Calculated properties

Within r²SCAN+rVV10, NiCo3S4 [Pmn21] (remark: the magnetic order is undecided) is found to have a magnetic moment per atom of 0.12 μ_B/atom. Within r²SCAN+U, F5 Ga1 Ni1 [P2$_{1}$2$_{1}$2, orthorhombic] is found to have a magnetic moment per atom of 0.00 μ_B/atom. Co2 Rh1 Sb3 [P$\bar{6}$m2, hexagonal] was studied in r²SCAN+rVV10, where its magnetic moment per atom equals 0.00 μ_B/atom. Within r²SCAN, Ga1 La1 Mg1 Tb1 [F$\bar{4}$3m, cubic] (remark: 4f moments left out) is found to have a magnetic moment per atom of 0.00 μ_B/atom. Within r²SCAN+U, Be4 Mn1 O5 [R3m, rhombohedral] is found to have a magnetic moment per atom of 0.00 μ_B/atom. Ti3O5 [C2] was studied in r²SCAN+U, where its magnetic moment per atom equals 0.00 μ_B/atom. Li3Ag2Al5S10 [I-4] was studied in r²SCANh, where its magnetic moment per atom equals 0.00 μ_B/atom. Mn3 P2 [P4$_{2}$/mcm, tetragonal] was studied in r²SCAN+rVV10, where its magnetic moment per atom equals 0.00 μ_B/atom. Within r²SCAN, Sb3 Sn1 Sr1 Y1 [P2$_{1}$/m, monoclinic] is found to have a magnetic moment per atom of 0.00 μ_B/atom. Within r²SCAN, C1 In2 [P$\bar{3}$, trigonal] is found to have a magnetic moment per atom of 0.00 μ_B/atom. Co2 Ru1 Sb4 [P2$_{1}$/c, monoclinic] was studied in r²SCAN+rVV10, where its magnetic moment per atom equals 0.01 μ_B/atom. Au3 P3 Ru1 [Pm, monoclinic] was studied in r²SCAN+rVV10 (remark: the magnetic order is undecided), where its magnetic moment per atom equals 0.00 μ_B/atom. Within r²SCANh, Mn1 Ni4 Sb4 Ti2 [I$\bar{4}$2m, tetragonal] (remark: the magnetic order is undecided) is found to have a magnetic moment per atom of 0.27 μ_B/atom. Fe4 Li5 O16 P3 Si1 [P1, triclinic] was studied in r²SCAN+U, where its magnetic moment per atom equals 0.00 μ_B/atom. Y2VO5 [P212121] was studied in r²SCAN+U (remark: the magnetic order is undecided), where its magnetic moment per atom equals 0.12 μ_B/atom. Within r²SCAN+rVV10, Au4 F1 P2 Y1 [P2$_{1}$/m, monoclinic] is found to have a magnetic moment per atom of 0.00 μ_B/atom. Ge3 Sr1 W5 [P$\bar{3}$m1, trigonal] was studied in r²SCAN, where its magnetic moment per atom equals 0.00 μ_B/atom. Bi1 O5 Sc2 [P1, triclinic] was studied in r²SCAN+rVV10, where its magnetic moment per atom equals 0.00 μ_B/atom. ScRuAs [P-62m] was studied in r²SCAN, where its magnetic moment per atom equals 0.00 μ_B/atom. Au2 F6 O2 [P$\bar{3}$1m, trigonal] was studied in r²SCAN+rVV10 (remark: the magnetic order is undecided), where its magnetic moment per atom equals 0.10 μ_B/atom. Within r²SCAN+rVV10, As3 Mn3 Mo1 [C2/m, monoclinic] is found to have a magnetic moment per atom of 1.06 μ_B/atom. Rh1 Sb1 Te1 [P2$_{1}$3, cubic] was studied in r²SCAN, where its magnetic moment per atom equals 0.00 μ_B/atom. As7 Nb9 Pd1 [P$\bar{6}$, hexagonal] was studied in r²SCAN, where its magnetic moment per atom equals 0.00 μ_B/atom. Within r²SCAN, Mo1 Ti3 [Immm, orthorhombic] is found to have a magnetic moment per atom of 0.00 μ_B/atom.